compound  space group  system  theory  volume [Å³/atom]
trigonal SnCSi₂O₈  P3m1  -  MACE-MPA-0+D3(BJ) (machine-learned potential)  17.6
orthorhombic WTi₃Si₄  Pmmm  -  PBEsol  14.2
cubic Cs₂SeBr₆  Fm3̄m  uniaxial [111] strain of +2.4%  PBEsol  34.3
Hg2SeTe  P3m1  -  PBEsol  31.7